DFT results

compound  space group  functional  average Bader volume of Y [Å3]  average Bader volume of Si [Å3]  average Bader volume of C [Å3]
Y4Si2C  C2/m  DFT (r2SCAN)  17.9  30.6  20.9